formula, symmetry, case, method, remark, result, experiment
rutile ruthenium dioxide, -, "neutral C at an interstitial site, 24-atom cell, Ru-rich", PET-MAD-S 1.6 (machine-learned potential), -, ΔE_f 2.85 eV, -
cubic W3Ni, "Pm-3m, #221", "(1 1 1) face, 8.9 Å film", PBEsol, -, surface energy per unit area 3.13 J/m2, -
anti-NiAs-type niobium nitride, -, "(10-10) face, 7.7 Å film", PBE, -, density of states within about 0.2 eV of the Fermi energy 0.472 states/eV per atom, -
C54 titanium disilicide, -, "Ga replacing Si, 25% Ga", WC, -, density of states within about 0.4 eV of the Fermi energy 0.514 states/eV per atom, -
Ce2TeI2, R-3m, "sheet, 1 layer", PBE+D3(BJ), -, energy of cleavage 0.27 J/m2, -
InGaS3, Cm, "(010) surface, 7.6 Å film", PBEsol, -, E_vac − E_CBM 4.63 eV, -
monoclinic Mg2ZnO3, "P2_1/m, #11", -, SevenNet-l3i5+D3(BJ) (machine-learned potential), -, modulus of rigidity (Hill average) 88.58 GPa; Young's modulus (Voigt–Reuss–Hill average) 224.6 GPa; ν_H 0.268; longitudinal acoustic velocity (polycrystalline average) 7.702 km s⁻¹; transverse sound velocity v_t of the polycrystalline aggregate 4.340 km s⁻¹; Debye temperature Θ_D from the average sound velocity 677.9 K, -
BaSrZn2O2S2, Amm2, "(010) surface, 3.9 Å film", PBE, doubtful: it includes the strain energy of another functional's geometry, surface energy per unit area 0.63 J/m2, -
orthorhombic Ba2SrTi3O9, "Pmm2, #25", "neutral Ba vacancy, 30-atom cell", PBE, doubtful, total magnetization of the cell 0.496 μ_B; maximum site-projected spin moment 0.090 μ_B, -
rhombohedral GaInO3, "R32, #155", -, HSE06@PBE, -, calculated bandgap energy 3.24 eV, "GaInO3 (β-Ga2O3 type, C2/m): band gap 3.3 eV (approximate)"
TlSe-type InTlTe2, "I4/mcm, #140", "(1 0 1) face, 5.4 Å film", optB88-vdW, "doubtful: the cells may differ in a second way, such as a distortion that only some of them made, so their differences needn't come from the stated change", VBM depth below vacuum 4.73 eV, -
orthorhombic Pb3SSeTe, "Imm2, #44", -, PBE, -, ΔE_f -0.47 eV atom⁻¹, -